Calculated properties

LiCuBeSe2 in P-4m2
functional: r2SCAN meta-GGA
energy of formation: -0.72 eV per atom

Li2IrIn in F-43m
functional: r2SCAN meta-GGA
energy of formation: -0.32 eV per atom

Pd5HgIn4 in R-3m
functional: DFT (PBEsol)
energy of formation: -0.48 eV per atom

CuHgSi3As5 in P1
functional: r2SCAN meta-GGA
energy of formation: -0.07 eV per atom

K2ThMo3O12 in C2/c
functional: r2SCAN meta-GGA
energy of formation: -2.57 eV per atom

marcasite FeTe2 in Pnnm
functional: r2SCAN meta-GGA
energy of formation: -0.07 eV per atom
experiment: formation enthalpy -17.2 kcal/mol (298 K)

Pt2AlP in Pmn2_1
functional: r2SCAN meta-GGA
energy of formation: -0.72 eV per atom

KCaAlF6 in P312
functional: r2SCAN meta-GGA
energy of formation: -3.80 eV per atom

cubic potassium cesium antimonide
functional: r²SCAN+rVV10
energy of formation: -0.59 eV per atom

Ba2AlSi3 in Imm2
functional: optB86b-vdW
energy of formation: -0.44 eV per atom

Cu3PSe4 in Pmn21
functional: r2SCAN meta-GGA
energy of formation: -0.21 eV per atom

BaNb2WSe6 in P-62m
functional: r²SCAN+rVV10
energy of formation: -1.19 eV per atom

hafnium nitride iodide in Cmcm
functional: r²SCAN+D4
energy of formation: -1.68 eV per atom

LaZn2P2 in P-3m1
functional: r²SCAN+rVV10
energy of formation: -0.85 eV per atom

NaTlTe2 in R-3m
functional: r²SCAN+rVV10
energy of formation: -0.43 eV per atom

aluminium sulfide in Cc
functional: HSE06+D3
energy of formation: -1.20 eV per atom
experiment: Al2S3 (P61): formation enthalpy -724 kJ/mol (single crystal, 298 K)

NaRhF4 in Cmmm
functional: r²SCAN+rVV10
energy of formation: -2.22 eV per atom

Ra2BiSbO6 in Fm-3m
functional: HSE06 hybrid DFT
energy of formation: -1.97 eV per atom

GeP2 in Cmc21
functional: r2SCAN meta-GGA
energy of formation: -0.01 eV per atom

La2Hf3O9 in Pmma
functional: r2SCAN meta-GGA
energy of formation: -3.78 eV per atom

Rb2CuVS4 in Fddd
functional: r²SCAN+rVV10
energy of formation: -1.21 eV per atom

Ruddlesden-Popper Ba2PbO4 in I4/mmm
functional: r²SCAN+rVV10
energy of formation: -2.29 eV per atom

Li2PdAu in P4/mmm
functional: r2SCAN meta-GGA
energy of formation: -0.50 eV per atom

LiCdScO3 in Imm2
functional: HSE06 hybrid DFT
energy of formation: -2.37 eV per atom